First-principles data

When surface-bound Mo(OH) on (10-11)-oriented hexagonal MoSi2 with silicon termination is calculated with rev-vdW-DF2, the shortest adsorbate-to-substrate Mo–Si bond distance is 2.34 Å, the shortest adsorbate-surface Mo-Mo bond length is 2.65 Å, the internal Mo-O bond length of the adsorbate is 1.89 Å and the internal O-H bond length of the adsorbate is 0.97 Å. We ran HSE06 on r2SCAN geometries on an O atom (bonded to 2 In and 1 Zn; 2.85 Å from the defect) at interstitial H (charge +1; as a hydroxyl; nearest metals Ga at 2.6 Å, In at 2.8 Å, Ga at 2.9 Å, Zn at 3.0 Å and Zn at 3.4 Å) in low-density amorphous InGaZnO4 (4.75 g/cm³) (remark: such values missed their lab check; a learned potential made the glass; the sign means little, as η is near 1) and found that its nuclear quadrupole coupling constant C_Q of ¹⁷O is -5.70 MHz. When an As3≡Ga• dangling bond near the HfO2/GaAs(110) interface (0.9 Å into GaAs from interface 1 (top (110) face of GaAs, in contact with HfO2)) is calculated with HSE06 hybrid DFT (remark: one site in one model; this method failed its lab check on Si and SiC), the Hubbard U of the defect level, U_eff, with q = 0 as the middle charge state is 0.05 eV. When fluorine-modified amorphous HfO2 (bare starting surface, 7.5 substitutions/nm², each replacing one O with 2 F) (surface unit cell of 1.20 nm²) is calculated with r2SCAN+rVV10 (remark: a rebuilt layer, which a real surface needn't reach; from a provisional projection; one patch of a glass that a learned potential made; the slab may be too thin), the initial mean ICOHP of intact Hf–O backbonds, surface Hf later bonded to 1 added F is -4.48 eV and the back-bond strength as mean ICOHP after modification, intact Hf–O bonds of surface Hf bonded to 1 added F is -4.84 eV. When an N atom (bonded to C and N, and to Al of the surface) of intact adsorbed 1,2,4-triazole on am-Al2O3 with a surface OH concentration of 7.2 per nm² (adsorbate coverage of 0.90 per nm²) is calculated with PBEsol ΔSCF on r2SCAN+rVV10 geometries (remark: one small patch, and a learned potential made the glass; the surface is metastable, as it has a lower form), the N 1s core-level binding energy (CLBE, from the surface's pre-adsorption vacuum level, aligned to one measured peak) is 406.11 eV. When an Ag interstitial defect in β-silicon nitride (net charge -1 e) is calculated with r2SCAN meta-GGA, the avg. Bader charge (4 N sites, 2.9 Å from defect center) is -2.31 e, the avg. Bader charge (2 N sites, 3.0 Å from defect center) is -2.31 e, the avg. Bader charge (3 Si sites, 3.1 Å from defect center) is 3.08 e, the QTAIM charge of a single N atom 4.3 Å away from the defect centre is -2.29 e, the avg. Bader charge (2 N sites, 4.7 Å from defect center) is -2.31 e and the QTAIM charge of a single N atom 5.3 Å away from the defect centre is -2.32 e. We ran r2SCAN meta-GGA on O_N at the (111) intrinsic stacking fault in gallium nitride (GaN) in F-43m (net charge +1 e) (remark: not checked against measurements) and found that its dopant segregation energy at the site closest to the fault plane, taken from the side of the polar fault with the lower dopant energy, negative values meaning segregation is favored is 0.100 eV and its minimum segregation energy over sites near the planar fault, for the side of the polar fault on which the defect has the lower energy, negative if bound to the fault is -0.003 eV. We ran r2SCAN+rVV10 on an R-type (AbA BcB) heterobilayer of MoSSe atop WSe2 (Se-Mo-S with Se at the interface) (atomic planes listed from the bottom, A/B/C for anions, layers strained to share one in-plane unit cell) (remark: not checked against measurements) and found that its valence-band maximum (VBM) at Γ vs. vacuum above the slab is -6.015 eV, its layer-resolved VBM weight (layer 1, numbered bottom to top) is 26 %, its layer-resolved VBM weight (layer 2, numbered bottom to top) is 74 %, its EC(K) − E_vac,top is -4.733 eV, its fraction of the CBM probability density in layer 1 from the bottom is 0.00 % and its fraction of the CBM probability density in layer 2 from the bottom is 100 %. When the NH adsorbate on Rh(211) is calculated with rev-vdW-DF2, the shortest adsorbate-to-substrate N–Rh bond distance is 1.97 Å and the internal N-H bond length of the adsorbate is 1.03 Å. We ran B3LYP-D4/C-PCM on the first intermediate in the aqueous cleavage of the Si-O bond of Si(OH)F2-OSi(OH)3 (a cluster model of SiO2) by water (3 further explicit waters, in pure water, associative path; at this point: adduct) and found that its length of the Si–O bond to the leaving group is 1.632 Å. When the acid ionization [WO2F2(H2O)2](aq) ⇌ H⁺(aq) + [WO2F2(OH)(H2O)]⁻(aq) is calculated with ωB97M-V/C-PCM//B3LYP-D4 with no outer waters and a literature proton hydration energy (remark: the same calculation in ωB97M-V/SMD missed its lab check), the ionisation constant pKa at 25 °C is -3.1. We ran scalar-relativistic Hartree-Fock on the Cr + Te system (two neutral atoms in free space) (lowest electronic state found, relative to the separated-atom limit) (remark: not checked against measurements) and found that its interaction energy at a separation of 0.7 Å is 641.8 eV, its interaction energy at a separation of 0.8 Å is 404.4 eV, its interaction energy at a separation of 0.9 Å is 266.5 eV, its interaction energy at a separation of 1 Å is 178.3 eV, its interaction energy at a separation of 1.1 Å is 118.6 eV and its interaction energy at a separation of 1.2 Å is 78.18 eV.